DFT results

BiPdSe (P3m1) was studied in r2SCAN, where its enthalpy of formation equals -0.31 eV atom⁻¹.
Ba(AsF₆)₂ (P1, #1) was studied in HSE06, where its calculated band-gap energy equals 8.06 eV.
Within r2SCAN, HfTi₂Ni₉ (P4/mmm, #123) is found to have an intraband plasma frequency of 2.18 eV, a r.m.s. Fermi speed of 3.66 ×10⁵ m/s, a resistivity–mean free path product (ρλ) of 48.3 ×10⁻¹⁶ Ω m², a plasma frequency along the direction where it is lowest of 1.55 eV, a maximum Drude plasma frequency of 2.43 eV and a best-axis ρλ of 41.9 ×10⁻¹⁶ Ω m².
Tl₃(SeO₄)F (P4̄3m, #215) was studied in r2SCAN shifted to the HSE06 gap, where its photon energy at which the direct absorption coefficient reaches 10 μm⁻¹ equals 4.25 eV, its absorption coefficient at 589 nm from direct transitions equals 0.00 per μm and its ideal solar cell efficiency η (thickness L = 0.5 μm, direct absorption) equals 0.0 %.
Within r2SCAN, MnNi4Ga (C2/m) is found to have a number of electrons in occupied 3d states per Mn atom of 5.6, a barycentre of the filled part of the Mn 3d band referenced to the Fermi energy of -2.83 eV, a number of electrons in occupied 3d states per Ni atom of 8.9, a barycentre of the filled part of the Ni 3d band referenced to the Fermi energy of -1.81 eV, a number of electrons in occupied 4s states per Ga atom of 1.3 and a barycentre of the filled part of the Ga 4s band referenced to the Fermi energy of -7.67 eV.
FrNdCdSe₃ (Cmcm, #63) was studied in r2SCAN+rVV10 (remark: 4f levels left out), where its distance to the convex hull equals 0.0 meV per atom, its mass density equals 5.98 g/cm^3 and its formation energy per atom including spin-orbit coupling equals -1.581 eV atom⁻¹.
Pt₂MnIn (I4/mmm, #139) was studied in r2SCAN, where its V/N equals 16.1 Å3/atom.
Within HSE06, ThSn₂F₈ (C2/m, #12) is found to have a calculated minimum direct energy gap of 5.76 eV, a calculated band gap including spin-orbit coupling of 5.49 eV and a calculated lowest direct energy gap with spin–orbit effects of 5.72 eV.